Calculated properties

Task: estimate the PBE0-D3(BJ)/SMD//B3LYP-D4 result for silicon–carbon bond cleavage by the F⁻ ion in water for SiC or SiCO modeled as the cluster Si(OH)F₂-CH₂SiH₃ (1 M etchant, 3 more waters treated explicitly, associative channel) (remark: this method missed its lab check).
Answer: ΔGRC relative to isolated reactants (T = 25 °C) 8.6 kJ mol⁻¹, relative Gibbs energy of TS1 (Si-F formation, 25 °C, separated reactants taken as zero) 29.2 kJ mol⁻¹, Gibbs free energy of the intermediate (adduct) relative to the separated reactants at 25 °C 7.0 kJ mol⁻¹, Gibbs energy of the second transition state relative to the separated reactants (Si-O forms, Si-C breaks and H transfer, 25 °C) 138.8 kJ/mol and ΔGPC relative to isolated reactants (T = 25 °C) -75.8 kJ mol⁻¹

Task: estimate the PBEsol ΔSCF on HSE06 geometries result for an O atom (bonded to 3 Al at 1.75 to 2.02 Å; 2.8 Å from the defect's centre; 3.1 Å into the amorphous Al2O3 from the interface) at an O vacancy (charge 0; 2.0 Å into the amorphous Al2O3 from the interface) in a stack of a-Al₂O₃ on a-InGaZnO₄ (remark: atoms' shifts narrowly missed their lab check; one small model of the interface; includes a wider rearrangement of the stack; the band offset between the layers probably has the wrong sign).
Answer: core-hole relaxation contribution to the O 1s chemical shift vs. the defect-free a-InGaZnO₄ interior average 1.13 eV